Simulation summary

Within r²SCAN, SrZn3Ag2 (space group P6/mmm) is found to have an average volume per atom of 19.6 Å^3/atom.
Within r2SCAN+rVV10, NiCoGa2 (space group P4/mmm) is found to have an average volume per atom of 11.6 Å^3/atom.
KCuS (space group Cmcm) was studied in N12, where its average volume per atom equals 21.2 Å^3/atom.
Within GGA-PBEsol, Cu2ZnSiS2Se2 (space group Fmm2) is found to have an average volume per atom of 19.1 Å^3/atom.